| crystal | space group | lab value | functional | computed widest band gap in the vicinity of the Fermi level [eV] | computed energy gap between occupied and unoccupied states [eV] |
|---|---|---|---|---|---|
| silver aluminum sulfide (AgAlS2) | Pna21, no. 33 | AgAlS2 (chalcopyrite, I-42d): band gap 3.13 eV | B3PW91 | 3.650 | 3.650 |
| ordered Sn0.75Ge0.25SSe | P2/m, no. 10 | - | HSE06+D3(BJ) | 1.215 | 1.215 |